When the reaction Si2H6* → 2 SiH3* on Rh(211) precovered with 1.7 hfac per nm² (1.78 nm² cell, hfac: hexafluoroacetylacetonate) is calculated with optB88-vdW//rev-vdW-DF2 (remark: the same calculation in rev-vdW-DF2 missed its lab check on clean surfaces' barriers; an adsorbed state may be short-lived; only a state on top of the layer, and a chemisorbed one may have been missed; it may split as it lands; the layer has a lower arrangement that the search missed; the layer rearranges into a higher form than its reference, and a lower one may exist; the search may have missed a lower arrangement of the layer; the path may rise further; only an estimate, as no saddle converged), the activation barrier from the adsorbed reactant is 0.35 eV.
When the reaction Ir(MeCp)(cod)* → Ir(MeCp)* + cod* on Ir(211) (cod: 1,5-cyclooctadiene) is calculated with optB88-vdW//rev-vdW-DF2 (remark: the same calculation in rev-vdW-DF2 missed its lab check; an adsorbate's ring lies on the surface, and has nearly left its metal; DFT didn't follow the whole path; an earlier saddle may be higher), the activation barrier from the adsorbed reactant is 0.82 eV.